compound, symmetry, functional, "absorption cross section per particle volume (C_abs/V) for a small sphere immersed in water, 400 to 700 nm [μm²/μm³]", "absorption cross section per particle volume (C_abs/V) for a small sphere immersed in water, 700 to 1350 nm [μm²/μm³]"
γ′-tetranickel nitride, -, r2SCAN, 20, 7.3
Ba4Nb3O10, #139, r2SCAN, 4.9, 44